{"formula": "Zn4InP5 (zinc indium phosphide)", "sg": "Cmc21", "xc": "r²SCAN+rVV10", "ΔE_f [eV atom⁻¹]": -0.2}
{"formula": "YPtGe", "sg": "Pnma", "xc": "DFT (r2SCAN)", "ΔE_f [eV atom⁻¹]": -1.2}
{"formula": "AgAu2NpSe6 (silver gold neptunium selenide)", "sg": "C2/m", "xc": "r²SCAN+rVV10", "ΔE_f [eV atom⁻¹]": -0.4}
{"formula": "Hf4S5", "sg": "Amm2", "case": "no spin", "xc": "r²SCAN+rVV10", "ΔE_f [eV atom⁻¹]": -1.8}
{"formula": "Y2Ni2S5", "sg": "Cmcm", "xc": "r²SCAN+rVV10", "ΔE_f [eV atom⁻¹]": -1.5}
{"formula": "Cu2NiWO5 (copper nickel tungsten oxide)", "sg": "P-1", "xc": "r²SCAN+U", "ΔE_f [eV atom⁻¹]": -1.4}
{"formula": "La2Mg2Te5 (lanthanum magnesium telluride)", "sg": "Pm", "xc": "r²SCAN+rVV10", "ΔE_f [eV atom⁻¹]": -1.5}
{"formula": "Li2AgF6 (lithium silver fluoride)", "sg": "P-1", "xc": "DFT (r2SCAN)", "ΔE_f [eV atom⁻¹]": -1.9}
{"formula": "PtGaSi2 (platinum gallium silicide)", "sg": "R-3m", "xc": "DFT (r2SCAN)", "ΔE_f [eV atom⁻¹]": -0.4}
{"formula": "TaVGe2 (tantalum vanadium germanide)", "sg": "Pbam", "xc": "DFT (r2SCAN)", "ΔE_f [eV atom⁻¹]": -0.3}
{"formula": "Si4SO10", "sg": "C2", "xc": "r²SCAN+rVV10", "ΔE_f [eV atom⁻¹]": -2.6}
{"formula": "TiTa2AgZnSn2Ge", "sg": "P4mm", "xc": "DFT (r2SCAN)", "ΔE_f [eV atom⁻¹]": 0.0}
{"formula": "CoGeMoSe6", "sg": "P1", "xc": "r²SCAN+rVV10", "ΔE_f [eV atom⁻¹]": -0.4}
{"formula": "PmMn2Ge2", "sg": "I4/mmm", "xc": "DFT (r2SCAN)", "ΔE_f [eV atom⁻¹]": -0.6}
{"formula": "Cu3SnO5 (copper tin oxide)", "sg": "P1", "xc": "HSE06+D3", "ΔE_f [eV atom⁻¹]": -0.9}
{"formula": "Si13CO28", "sg": "I-4", "xc": "PBE0", "ΔE_f [eV atom⁻¹]": -2.8}
{"formula": "WP2Se7", "sg": "C2", "xc": "r²SCAN+rVV10", "ΔE_f [eV atom⁻¹]": -0.1}
{"formula": "ZnHfF6 (zinc hafnium fluoride)", "sg": "R-3", "case": "spin-unpolarized", "xc": "DFT (r2SCAN)", "ΔE_f [eV atom⁻¹]": -3.5}
{"formula": "AgGaSn", "sg": "F-43m", "case": "no spin", "xc": "r²SCAN+rVV10", "ΔE_f [eV atom⁻¹]": 0.1}
{"formula": "TiIn2C (titanium indium carbide)", "sg": "P4/mmm", "xc": "DFT (r2SCAN)", "ΔE_f [eV atom⁻¹]": 0.6}
{"formula": "ZrOS", "sg": "P-62m", "xc": "DFT (r2SCAN)", "ΔE_f [eV atom⁻¹]": -2.4}
{"formula": "MgSc2NbO5N", "sg": "P1", "xc": "DFT (r2SCAN)", "ΔE_f [eV atom⁻¹]": -3.1}
{"formula": "BeInAl2SiN5", "sg": "P21", "xc": "hybrid DFT (HSE06)", "ΔE_f [eV atom⁻¹]": -1.0}
{"formula": "Cu4In3Al3Te11 (copper indium aluminum telluride)", "sg": "C2221", "case": "spin-unpolarized", "xc": "r²SCAN+rVV10", "ΔE_f [eV atom⁻¹]": -0.4}
{"formula": "LuCoC (lutetium cobalt carbide)", "sg": "P42/mmc", "xc": "DFT (r2SCAN)", "ΔE_f [eV atom⁻¹]": -0.4}
{"formula": "La-Cu-Au compound LaCu2Au4", "sg": "P21/c", "xc": "DFT (r2SCAN)", "ΔE_f [eV atom⁻¹]": -0.5}
{"formula": "W2MoO7 (tungsten molybdenum oxide)", "sg": "P1", "xc": "r²SCAN+U+rVV10", "ΔE_f [eV atom⁻¹]": -2.0}
{"formula": "In2SiTe5", "sg": "P-1", "case": "spin-unpolarized", "xc": "r²SCAN+rVV10", "ΔE_f [eV atom⁻¹]": -0.2}
{"formula": "Fe3RhO6 (iron rhodium oxide)", "sg": "Cm", "xc": "r²SCAN+U", "ΔE_f [eV atom⁻¹]": -1.5}
{"formula": "Y2Sc2ZrP3 (yttrium scandium zirconium phosphide)", "sg": "Imm2", "xc": "r²SCAN+rVV10", "ΔE_f [eV atom⁻¹]": -1.3}
{"formula": "TiMoO4F2", "sg": "Pm", "xc": "r²SCAN+rVV10", "ΔE_f [eV atom⁻¹]": -2.8}
{"formula": "Sr3Cu2Se4 (strontium copper selenide)", "sg": "P-1", "case": "spin-unpolarized", "xc": "DFT (r2SCAN)", "ΔE_f [eV atom⁻¹]": -1.5}